Computed values

HSE06+BSE gives CsICl6 (#148) (-3% biaxial strain in the (0001) plane) an EB of the lowest-lying direct exciton of 1.486 eV, a lowest bright exciton energy of 2.268 eV and a strong-absorption onset (α = 10 μm⁻¹) of 2.254 eV. HSE06+BSE predicts that YAlTa2O8 (#3) has an EB of the lowest-lying direct exciton of 0.784 eV, a lowest bright exciton energy of 4.769 eV, an optical reflectivity at a wavelength of 589 nm of 13.88 % and a refractive index at 589 nm of 2.188.